* BaSrMgB2S6 (Cm), -1% (100) biaxial strain: PBEsol (remark: without LO-TO splitting) highest optical phonon frequency at Γ 866 cm-1
* In2GaAlP4 (P3m1), under 2 GPa: r2SCAN mean atomic volume 22.5 Å3/atom
* RhBr3 (C2/m), under 2 GPa: LDA (remark: without LO-TO splitting) highest optical phonon frequency at Γ 274 cm-1
* CaThI4Br2 (C2): HSE06+D3(BJ) mean atomic volume 39.4 Å3/atom
* AgIn2Sn (Cm): PBEsol (remark: without LO-TO splitting) highest optical phonon frequency at Γ 131 cm-1
* CaMg2CdO4 (Cmmm): PBEsol+D3(BJ) ⟨ε∞⟩ 4.069, directionally averaged long-wavelength refractive index 2.017
* Ba4SeTe3 (Cmmm), +1.6% biaxial strain in the (001) plane, other dimensions held: r2SCAN total (electronic + ionic) dielectric constant 13.1
* SrCaN4 (C2): TASK density of states within about 0.2 eV of the Fermi energy 0.433 states/eV per atom
* YSc4GaN6 (Pmmm): vdW-DF3-opt2 mean atomic volume 11.6 Å3/atom
* CsRb2Ir3S6 (Cm): PET-MAD-S 1.6 (machine-learned potential) Voigt–Reuss–Hill shear modulus 37.51 GPa, Hill-averaged Young's modulus 95.61 GPa, highest zone-center phonon frequency of the computed cell 338.7 cm-1, excess enthalpy over a mechanical mixture of R3m CsIrS2 and R3m RbIrS2 4.228 meV atom⁻¹, Poisson's ratio (Voigt–Reuss–Hill average) 0.274, longitudinal sound speed in the polycrystalline material 4.200 km s⁻¹
* Mg2ZnO3 (I4/mmm), uniaxial strain ε = +2.4% along [110]: r2SCAN mean atomic volume 9.5 Å3/atom
* MgCd5Se4Te2 (P3m1): PBEsol softest optical mode frequency at q = 0 (negative if unstable) 18.90 cm-1